{"compound": "tBuNH2 adsorbed on hydroxylated α-Al2O3(0001), with 15.3 bridging OH per nm²", "system": "associative (non-dissociative) adsorption at 0.73 nm⁻²", "method": "RPBE-D3//r²SCAN+rVV10", "remark": "not checked against measurements", "binding energy to the surface (negative if bound) [eV]": -0.66}
{"compound": "MeCHO adsorbed on amorphous SiO2 with 4.1 OH per nm²", "system": "associative (non-dissociative) adsorption at 0.69 nm⁻²", "method": "RPBE-D3//r²SCAN+rVV10", "remark": "the same calculation in r2SCAN+rVV10 missed its lab check; one small patch, and a learned potential made the glass; the surface is metastable, as it has a lower form; at best metastable, as a reacted form is lower in r2SCAN+rVV10", "binding energy to the surface (negative if bound) [eV]": -0.93}
{"compound": "clean p(2×2) Si(100) with tilted (buckled) surface dimers and adsorbed SnCl4", "system": "associative (non-dissociative) adsorption at 0.85 nm⁻²", "method": "ωB97M-V//r²SCAN+rVV10", "remark": "the same calculation in r2SCAN+rVV10 missed its lab check; partly dissociated, with a bond stretched by over 18%; at best metastable, as a reacted form is lower in r2SCAN+rVV10", "binding energy to the surface (negative if bound) [eV]": -4.24}
{"compound": "butanal adsorbed on hydroxylated monoclinic HfO2(-111), with 2.3 terminal OH and 2.3 bridging OH per nm²", "system": "associative (non-dissociative) adsorption at 0.76 nm⁻²", "method": "ωB97M-V//r²SCAN+rVV10", "remark": "not checked against measurements; a bond of the surface opens", "binding energy to the surface (negative if bound) [eV]": -1.57}